DFT results

Crystal; System; Method; Remark; Δμ_spin of the ferromagnetic slab (coated − uncoated) [μB per molecule]
clean cobalt (0001) surface; ordered monolayer of the phosphonic acid C11H25O4P (R-PO(OH)2 → RPO3H* + ½ H2, R = 11-hydroxyundecyl), areal density 3.81 nm⁻², 1-molecule supercell; r²SCAN+rVV10 on rev-vdW-DF2 geometries; "not checked against measurements; uncertain by about 0.2 μB"; 0.4